First-principles data

Compound; System; Method; Remark; Quadrupole coupling C_Q of ¹⁷O [MHz]
a-InGaZnO4 at a low density of 4.75 g/cm³; "O atom (bonded to 1 In, 1 Ga and 1 Zn; 3.65 Å from the defect) at interstitial H (charge -1; as a hydroxyl; nearest metals Zn at 2.5 Å, Zn at 2.5 Å, Zn at 3.2 Å, Ga at 3.6 Å and In at 3.6 Å)"; HSE06 on r2SCAN geometries; "such values missed their lab check; a learned potential made the glass; metals trap two of the electrons, and in HSE06 such forms are almost never as stable as charge +1"; 4.38